First-principles data

With r²SCAN+rVV10, we obtain for Sn6H12N3OP [R3m] a calculated smallest valence-to-conduction band gap at the same k-point of 2.345 eV.
Calculations on La7YO12 [Pm] (at 12 GPa) with PBE0-1/3 yield a strong-absorption onset (α = 10 μm⁻¹) of 6.525 eV, a reflectance at 589 nm of 11.63 %, an index of refraction at 589 nm of 2.035, an absorption index k at 589 nm of 0.000, an index of refraction at 193 nm of 2.504 and an absorption index k at 193 nm of 0.115.